Computed values

TiSnS2Se2 (space group P-3m1) by revTPSS (remark: doubtful: it includes the strain energy of another functional's geometry) => enthalpy of formation -0.81 eV/atom